DFT results

Compound & Case & Functional & Remark & Result \\
\hline
Si$_3$Ge (P-4m2) with a substitutional Zn concentration of 7.5×10²⁰/cm³ (2.08% of Si lattice sites) & chemically ordered alloy, neutral supercell dopants, site coordinated by 2 Si + 2 Ge, host r2SCAN lattice constants, mm2 site symmetry, SOC neglected & HSE06 on r2SCAN geometries & this method missed its lab check; another form is close in energy, and other methods may prefer it & conductivity effective mass along c for the undoped host with rigid bands at the same hole concentration 0.374 m₀; conductivity effective mass perpendicular to c for the undoped host with rigid bands at the same hole concentration 0.375 m₀ \\
ZnO in the P63mc structure containing 5.9×10²⁰ bismuth impurities per cubic centimeter on 1.39% of the zinc lattice positions & periodic dopants in charge state q = 0, undoped lattice parameters from r2SCAN, w/o SOC & TASK on r2SCAN geometries & the same calculation in HSE06 missed its lab check & electron optical mass parallel to c for the rigid-band host at equal carrier concentration 0.386 m₀; optical mass tensor component normal to c for undoped host bands rigidly filled to the same electron density 0.404 m₀ \\
Be-substituted InAlP$_2$ (P-4m2, 12.5% of the Al sublattice, dopant concentration 1.4×10²¹ cm⁻³) & ordered alloy supercell, periodic charge-neutral doping, pristine r2SCAN lattice constants, SOC not included & TASK on r2SCAN geometries & the same calculation in HSE06 missed its lab check & conductivity effective mass along c for the undoped host with rigid bands at the same hole concentration 0.706 m₀; conductivity effective mass perpendicular to c for the undoped host with rigid bands at the same hole concentration 0.662 m₀ \\
Ce_Ga-substituted α-Ga$_2$O$_3$ (R-3c) at an Ce fraction of 1.56% on the Ga site, 6.5×10²⁰ cm⁻³ & periodic dopants in charge state q = 0, undoped lattice parameters from r2SCAN, w/o SOC & TASK on r2SCAN geometries & the same calculation in HSE06 missed its lab check; dopant states pin the Fermi level, so the carrier count is an estimate & electron optical mass parallel to c for the rigid-band host at equal carrier concentration 0.323 m₀; optical mass tensor component normal to c for undoped host bands rigidly filled to the same electron density 0.311 m₀ \\